1. K₄Cu₂SbAs (Amm2, no. 38): hybrid DFT (HSE06) calculated minimum direct band gap 1.90 eV, calculated band gap in the presence of spin-orbit coupling 1.72 eV, calculated smallest same-k valence-to-conduction gap with SOC 1.88 eV
2. MnO(SO₄) (P1̄, no. 2): r2SCAN+U calculated minimum direct band gap 0.43 eV
3. TlInF₂ (P4mm, no. 99): hybrid DFT (HSE06) calculated minimum direct band gap 1.56 eV, calculated band gap in the presence of spin-orbit coupling 0.46 eV, calculated smallest same-k valence-to-conduction gap with SOC 1.22 eV
4. Tl₂Tm₂PaS₆ (C2/m, no. 12): hybrid DFT (HSE06) (remark: 4f levels left out) calculated minimum direct band gap 2.02 eV
5. YAl₂N₃ (Cmc2₁, no. 36): hybrid DFT (HSE06) calculated minimum direct band gap 3.55 eV, calculated band gap in the presence of spin-orbit coupling 3.38 eV
6. C₁₃H₁₁ClF₃NO₂ (P1̄, no. 2): hybrid DFT (HSE06) calculated minimum direct band gap 4.22 eV, calculated band gap in the presence of spin-orbit coupling 4.20 eV
7. Ba₂V₂OSe₂F₂ (I4/mmm, no. 139): DFT (r2SCAN) calculated minimum direct band gap 1.22 eV
8. Rb₂TcI₄Cl₂ (C2/m, no. 12): hybrid DFT (HSE06) calculated minimum direct band gap 2.00 eV
9. Li₃CrCl₆ (R3̄, no. 148): r2SCAN+U calculated minimum direct band gap 3.00 eV
10. ZnBeSe₂ (Pmn2₁, no. 31): GW (G0W0 from r2SCAN) calculated minimum direct band gap 3.89 eV, quasiparticle residue at the top of the valence band 0.80, quasiparticle residue at the bottom of the conduction band 0.82, calculated band gap in the presence of spin-orbit coupling 3.81 eV, calculated smallest same-k valence-to-conduction gap with SOC 3.81 eV
11. Rb2CaInBr5 (Cmc21): r2SCAN+rVV10 calculated minimum direct band gap 2.54 eV
12. scottyite (BaCu₂Si₂O₇): hybrid DFT (HSE06) calculated minimum direct band gap 4.23 eV
13. CsAg₃Cd₄F₁₂ (Im3̄, no. 204): DFT (r2SCAN) calculated minimum direct band gap 1.61 eV
14. C12H18CdN2O6 (C2/c): r2SCAN+rVV10 calculated minimum direct band gap 3.02 eV
15. cubic Rb₂MnF₆: hybrid DFT (HSE06) calculated minimum direct band gap 5.74 eV
16. pyrochlore-type Sc₂Si₂O₇: hybrid DFT (HSE06) calculated minimum direct band gap 5.75 eV, calculated band gap in the presence of spin-orbit coupling 5.68 eV
17. TiMnCoGe (F-43m): hybrid DFT (HSE06) calculated minimum direct band gap 1.50 eV, calculated band gap in the presence of spin-orbit coupling 1.20 eV
18. ZnFeRhO₄ (Imma, no. 74): hybrid DFT (HSE06) calculated minimum direct band gap 2.32 eV
19. WCl5 (C2/m): hybrid DFT (HSE06) calculated minimum direct band gap 1.41 eV
20. beta-TeI: GW (G0W0 from r2SCAN) calculated minimum direct band gap 1.71 eV, quasiparticle residue at the top of the valence band 0.74, quasiparticle residue at the bottom of the conduction band 0.76, calculated band gap in the presence of spin-orbit coupling 1.23 eV, calculated smallest same-k valence-to-conduction gap with SOC 1.43 eV; vs expt.: band gap = 0.78 eV (β, single crystal, thermal gap from conductivity, electrical conductivity vs temperature); TeI (α, P-1): band gap = 1.32 eV (single crystal, 300 K, direct, optical absorption)
21. Pd₂PuO₆ (P3̄1m, no. 162): DFT (r2SCAN) calculated minimum direct band gap 1.22 eV, calculated band gap in the presence of spin-orbit coupling 1.00 eV
22. Ba₄In₂Te₂Se₅ (P4/mbm, no. 127): hybrid DFT (HSE06) calculated minimum direct band gap 2.71 eV, calculated band gap in the presence of spin-orbit coupling 2.49 eV, calculated smallest same-k valence-to-conduction gap with SOC 2.52 eV
23. Fe₅O₇F₃ (Pmn2₁, no. 31): hybrid DFT (HSE06) calculated minimum direct band gap 1.36 eV
24. LiAg2AsBr6 (R3): r2SCAN+rVV10 calculated minimum direct band gap 2.35 eV
25. Li₃ReH₆ (Cmc2₁, no. 36): DFT (r2SCAN) calculated minimum direct band gap 1.96 eV, calculated band gap in the presence of spin-orbit coupling 1.78 eV
26. Ba₂Ta₂TeO₁₀ (Pbca, no. 61): DFT (r2SCAN) calculated minimum direct band gap 3.99 eV, calculated band gap in the presence of spin-orbit coupling 3.96 eV
27. CrPSe₃ (Pnma, no. 62): hybrid DFT (HSE06) calculated minimum direct band gap 0.69 eV
28. C₇H₁₁N₃O₅ (P2₁, no. 4): r2SCAN+rVV10 calculated minimum direct band gap 5.05 eV
29. Na3HfF7 (Cm): hybrid DFT (HSE06) calculated minimum direct band gap 8.65 eV, calculated band gap in the presence of spin-orbit coupling 8.52 eV, calculated smallest same-k valence-to-conduction gap with SOC 8.65 eV
30. LaHoPdSe₃ (P2₁/m, no. 11): hybrid DFT (HSE06) (remark: 4f levels left out) calculated minimum direct band gap 0.55 eV
31. Tl₃TaSe₃S (R3m, no. 160): hybrid DFT (HSE06) calculated minimum direct band gap 2.68 eV, calculated band gap in the presence of spin-orbit coupling 2.26 eV, calculated smallest same-k valence-to-conduction gap with SOC 2.40 eV
32. TmNbO4 (C2/c): hybrid DFT (HSE06) (remark: 4f levels left out) calculated minimum direct band gap 5.39 eV